Calculated properties

1. LaYAlSi in Amm2: r2SCAN meta-GGA La 5d orbital occupancy per atom 2.3, centre of gravity of the occupied La 5d states with respect to the Fermi energy -1.66 eV, La 4f orbital occupancy per atom 0.1, centre of gravity of the occupied La 4f states with respect to the Fermi energy -1.40 eV, Y 4d orbital occupancy per atom 1.9, centre of gravity of the occupied Y 4d states with respect to the Fermi energy -1.75 eV
2. BaMgTl in P4/nmm, No. 129: r2SCAN meta-GGA Ba 5p orbital occupancy per atom 6.0, centre of gravity of the occupied Ba 5p states with respect to the Fermi energy -14.16 eV, Tl 6s orbital occupancy per atom 1.7, centre of gravity of the occupied Tl 6s states with respect to the Fermi energy -6.55 eV, Tl 6p orbital occupancy per atom 3.5, centre of gravity of the occupied Tl 6p states with respect to the Fermi energy -1.19 eV
3. AuBa2Zn2 in C2/m, No. 12: r2SCAN meta-GGA Ba 5p orbital occupancy per atom 6.0, centre of gravity of the occupied Ba 5p states with respect to the Fermi energy -14.20 eV, Au 5d orbital occupancy per atom 9.8, centre of gravity of the occupied Au 5d states with respect to the Fermi energy -4.76 eV, Zn 3d orbital occupancy per atom 10, centre of gravity of the occupied Zn 3d states with respect to the Fermi energy -7.48 eV
4. AcO6RuSn in P-31c, No. 163: r2SCAN meta-GGA Sn 5p orbital occupancy per atom 0.8, VBM-referenced center of mass of the occupied Sn 5p partial DOS -4.15 eV, Ru 4d orbital occupancy per atom 5.5, VBM-referenced center of mass of the occupied Ru 4d partial DOS -3.95 eV, O 2p orbital occupancy per atom 4.8, VBM-referenced center of mass of the occupied O 2p partial DOS -2.67 eV
5. AgF6NaRb in C2, No. 5: r2SCAN meta-GGA Rb 4p orbital occupancy per atom 6.0, VBM-referenced center of mass of the occupied Rb 4p partial DOS -7.53 eV, Ag 4d orbital occupancy per atom 8.6, VBM-referenced center of mass of the occupied Ag 4d partial DOS -4.90 eV, F 2p orbital occupancy per atom 5.6, VBM-referenced center of mass of the occupied F 2p partial DOS -2.41 eV
6. Mg2NbRh2 in Cmmm, No. 65: r2SCAN meta-GGA Nb 4d orbital occupancy per atom 4.1, centre of gravity of the occupied Nb 4d states with respect to the Fermi energy -2.97 eV, Rh 4d orbital occupancy per atom 8.5, centre of gravity of the occupied Rh 4d states with respect to the Fermi energy -2.92 eV
7. K2NpSbSe4 in P2/m, No. 10: r2SCAN+rVV10 K 3p orbital occupancy per atom 6.0, VBM-referenced center of mass of the occupied K 3p partial DOS -14.66 eV, Np 6d orbital occupancy per atom 1.9, Np 5f orbital occupancy per atom 4.2, VBM-referenced center of mass of the occupied Np 5f partial DOS -0.69 eV, Sb 5s orbital occupancy per atom 2.0
8. AgB2F8Tl in R-3, No. 148: r2SCAN meta-GGA Tl 6s orbital occupancy per atom 1.9, VBM-referenced center of mass of the occupied Tl 6s partial DOS -2.19 eV, Tl 6p orbital occupancy per atom 0.3, VBM-referenced center of mass of the occupied Tl 6p partial DOS -4.43 eV, Ag 4d orbital occupancy per atom 10, VBM-referenced center of mass of the occupied Ag 4d partial DOS -0.40 eV